DFT results

When pentakis(dimethylamido)tantalum adsorbed on a full inhibitor layer of (dimethylamino)trimethylsilane (bound by SiMe3(NMe2) + H* → SiC3H9* + C2H7N; 2.8 per nm²), less one molecule per cell, on amorphous SiO2 surface with an OH density of 4.1 nm⁻² (1.45 nm² of surface per supercell) is calculated with rev-vdW-DF2//r2SCAN+rVV10 (remark: not checked against measurements; one patch of a glass that a learned potential made; the slab has a lower form), the molecular adsorption energy (negative if bound) is -0.61 eV. When H2O adsorbed on a full inhibitor layer of trimethoxy(propyl)silane (bound by Si(nPr)(OMe)3 + H* → SiC5H13O2* + CH4O; 2.5 per nm²) on amorphous HfO2 surface with an OH density of 6.7 nm⁻² (1.19 nm² of surface per supercell) is calculated with r2SCAN+rVV10 (remark: this method missed its lab check on layers' densities and losses; one patch of a glass that a learned potential made), the molecular adsorption energy (negative if bound) is -0.73 eV.